Calculated properties

[CCSD(T) with measured sublimation enthalpies] the reaction Mo(C6H6)(CO)3(g) + 6 HCOOH(g) → Mo(s) + 15 CO(g) + 9 H2(g): enthalpy of reaction at 298 K = 9.35 eV
[PBE0-D3(BJ)//ωB97X-D3(BJ)] gas-phase dissociative electron attachment e⁻ + SnMe3(OH) → SnMe2(OH)⁻ + CH3 (remark: not checked against measurements): 0 K thermochemical limit for the reaction = 1.07 eV
[r²SCAN + Boltzmann transport with a constant mean free path] Ni2SnZr2 [P42/mnm], r2SCAN lattice parameters and atomic positions (remark: this method missed its lab check; the mean Hall coefficient's sign depends on the scattering that is assumed; the bands' parts of the mean Hall coefficient nearly cancel, so unequal scattering could change even its sign): low-field Hall coefficient R0 for H ∥ a at T = 295 K = -4.50 ×10⁻¹⁰ m³/C, normal Hall coefficient at 295 K in a weak magnetic field parallel to c (negative for n-type conduction) = 9.48 ×10⁻¹⁰ m³/C, directional mean of the ordinary Hall coefficient for ωcτ ≪ 1 at 295 K (RH < 0 for electrons) = 0.162 ×10⁻¹⁰ m³/C
[RPBE//r²SCAN+rVV10] bare Ru(0001), reaction Hf(OiPr)4 → C12H27HfO4* + H* (by C-H scission; Hf(OiPr)4 = tetraisopropoxohafnium), 1.57 nm² cell (remark: r2SCAN+rVV10 missed its lab check on barriers): energy barrier with respect to the adsorbed state = 0.54 eV, ΔE‡ relative to the separated reactants = 1.51 eV